First-principles data

At the r2SCAN molecular dynamics level, one impact of a neutral 25 eV H atom on dimerized Si(100) (2×1) with a single H chemisorbed on every dimer atom (polar angle 0°, aim 0.1 Å from highest Si, trajectory clearing H at 1.4 Å above the top by 0.58 Å and Si at the top by 0.10 Å, T_slab = 0 K, at F_max on the projectile) (remark: the pseudopotentials make the closest collision's repulsion too low; one trajectory, not a mean) shows a d(projectile–nearest Si) of 0.72 angstrom, a projectile depth below the topmost host atom (negative if above) of -0.66 angstrom and a kinetic energy (KE) of the impinging particle of 3.01 eV.